Computed values

DFT (LDA) gives ordered Zr0.5Ti0.5Cl4 (space group P2) a computed direct band gap of 2.431 eV.
DFT (PBEsol) gives InAlSb2 (space group Cm) a me* of 0.04 mₑ.
optB88-vdW predicts that WReS2Se2 (space group P-6m2) has a bulk modulus K of 49 GPa.
DFT (PBEsol) predicts that MoCu (space group R-3m) has a lattice parameter a of 2.643 Å, a c lattice constant of 13.56 Å, a density ρ of 9.688 g cm⁻³ and an average nearest-neighbour interatomic distance of 2.643 Å.
HSE06@PBE gives SnGe2Te2Se (space group P1) a computed direct band gap of 0.557 eV.
PET-OMat-S (machine-learned potential) predicts that Ge2SbVO6 (space group Amm2) (remark: without LO-TO splitting) has a highest phonon wavenumber at q = 0 (without LO–TO splitting) of 850 cm-1.
DFT (PBEsol) gives α-Si3N4 ([1-100] axis strained uniaxially by +1%) (remark: doubtful) a hole effective mass (harmonic mean over directions) of 1.357 mₑ.
DFT (PBEsol) gives NaScMn4As4 (space group C2/m) a DOS within ~0.2 eV of EF of 0.605 states/eV per atom, a degree of spin polarisation around EF of -24.72 % and a maximum site-projected spin moment of 1.917 μB.
PBE+D3(BJ) gives a free-standing 2D crystal of CdI2 a hole effective mass (harmonic mean over directions) of 0.864 mₑ.
optB88-vdW gives Hf2TiO6 (space group P-3m1) a computed bandgap energy of 1.86 eV.
DFT (PBEsol) gives CoFe (space group Cmmm) a maximum site-projected spin moment of 2.548 μB and an energy per atom referenced to the CuPt-type structure of -63.98 meV atom⁻¹. In experiments on CoFe (Pm-3m), the ordered moment is 2.9 μB (for Fe).
PET-OMAD-S (machine-learned potential) gives β′-AgZn (+2% (001) biaxial strain) an energy relative to the unstrained structure of 1.294 meV atom⁻¹ and a direction-averaged in-plane stress σip (positive for tension) of 0.768 GPa.